{"formula": "NH2/NH-terminated β-Si3N4(0001) (6.0 NH2 nm⁻², 6.0 NH nm⁻²)", "case": "band of the scissor of NH2 bonded to Si (5 modes per cell) at the reacting site before the step N-H* + Hf(NMe2)4 → N-Hf(NMe2)3* + HNMe2, cell covering 1.5 square nanometres", "xc": "r2SCAN+rVV10", "remark": "not checked against measurements", "infrared intensity (per cell, field normal to the surface) [km/mol]": 150}